Computed values

PBE+D3(BJ) gives CuVPCl (Fmm2) (remark: not the ground state) a heat of formation of -0.2 eV/atom.
PBE gives FeSi2 (P4/mmm) (-1.5% uniaxial strain along [100]) a unit-cell edge length c of 5.167 Å, a density ρ of 4.954 g/cm3, an average nearest-neighbor distance of 2.352 Å, a minimum first-shell distance around Fe of 2.373 Å, a longest Fe bond length in the first coordination shell of 2.373 Å and an average Poisson strain of 0.276 %. Experiment gives unstrained FeSi2 (tetragonal FeSi2 type, P4/mmm) a = 2.679, c = 5.12 Å. Experiment gives unstrained FeSi2 (tetragonal, P4/mmm) a density of 4.74 g/cm³ (298 K).
GFN1-xTB (tight binding) gives SnGe$_6$Pb (Pm) (+2% biaxial strain in the (100) plane, other dimensions held) a ΔE vs. the undeformed cell of 8.878 meV per atom and a mean in-plane stress (negative in compression) of 2.448 GPa.
PBE predicts that Pb$_3$Hg$_2$ZnTe$_6$ (P3m1) has a cell volume per atom of 40 Å³/atom.
PBE+D3(BJ) gives InB$_3$N$_4$ (Imm2) a softest optical mode frequency at q = 0 (negative if unstable) of -299.8 1/cm.
LDA gives PbGe$_2$C (P3m1) a heat of formation of 0.6 eV/atom.
HSEsol gives a nanosheet of CdF$_2$ a VBM depth below vacuum of 10.4 eV.
PBE predicts that Li4TiS3O (Cmc21) has a directional harmonic mean hole mass ⟨1/m$_h$*⟩⁻¹ of 1.079 m_e.